With r²SCAN, we obtain for Ba₂ZnRhO₆ in Fm3̄m, no. 225 a root-mean-square displacement of Ba along one axis at 0 K of 0.035 Å, a root-mean-square displacement of Zn along one axis at 0 K of 0.042 Å, a root-mean-square displacement of Rh along one axis at 0 K of 0.030 Å and a root-mean-square displacement of O along one axis at 0 K of 0.060 Å. With r²SCAN, we obtain for YRhTe in F4̄3m, no. 216 a root-mean-square displacement of Y along one axis at 0 K of 0.037 Å, a root-mean-square displacement of Rh along one axis at 0 K of 0.039 Å and a root-mean-square displacement of Te along one axis at 0 K of 0.034 Å. Calculations on Mn₃O₂F₄ in P4₂/mnm, no. 136 with r2SCAN+U yield a root-mean-square displacement of Mn along one axis at 0 K of 0.041 Å, a root-mean-square displacement of O along one axis at 0 K of 0.059 Å and a root-mean-square displacement of F along one axis at 0 K of 0.062 Å. With r²SCAN, we obtain for Mg₂TiO₄ in P4₁22, no. 91 a root-mean-square displacement of Mg along one axis at 0 K of 0.049 Å, a root-mean-square displacement of Ti along one axis at 0 K of 0.039 Å and a root-mean-square displacement of O along one axis at 0 K of 0.052 Å. Calculations on PN₂H in P2/c, no. 13 with r²SCAN yield a root-mean-square displacement of P along one axis at 0 K of 0.039 Å, a root-mean-square displacement of N along one axis at 0 K of 0.055 Å and a root-mean-square displacement of H along one axis at 0 K of 0.150 Å. With r²SCAN, we obtain for SrZnOS in P6₃mc, no. 186 a root-mean-square displacement of Sr along one axis at 0 K of 0.043 Å, a root-mean-square displacement of Zn along one axis at 0 K of 0.047 Å, a root-mean-square displacement of O along one axis at 0 K of 0.058 Å and a root-mean-square displacement of S along one axis at 0 K of 0.052 Å. With r2SCAN+rVV10, we obtain for Tl3BSe3 in P21/m a root-mean-square displacement of Tl along one axis at 0 K of 0.049 Å, a root-mean-square displacement of B along one axis at 0 K of 0.065 Å and a root-mean-square displacement of Se along one axis at 0 K of 0.054 Å. With r²SCAN, we obtain for Li2PdP2O7 in Imma a root-mean-square displacement of Li along one axis at 0 K of 0.088 Å, a root-mean-square displacement of Pd along one axis at 0 K of 0.038 Å, a root-mean-square displacement of P along one axis at 0 K of 0.043 Å and a root-mean-square displacement of O along one axis at 0 K of 0.058 Å.